Calculated properties

Calculations on Rb2ZrCl8 (space group C2/m) with r2SCAN+rVV10 yield a me* of 2.00 m_e.